DFT results

crystal, case, functional, ¹⁷O quadrupole coupling constant [MHz], local spin population from Voronoi analysis [electrons]
m-hafnium dioxide, "Sc(Hf)-Si(Hf), charge -2, spin 1/2, about C1 symmetry, nucleus: O with 1 Si at 1.68 Å, 1 Hf at 2.09 Å and 1 Sc at 2.15 Å, 1.68 Å from the atom with the most spin", r²SCAN on HSE06 geometries, -2.39, 0.048